DFT results

## cubic Yb₂MoN₄ (space group Fd3̄m)
r²SCAN results
crystallographic density D_x: 8.71 g cm⁻³
E_hull (compound itself excluded from the hull): 111 meV/atom
cohesive energy: 5.13 eV per atom
DOS at the Fermi level: 0.33 per eV per atom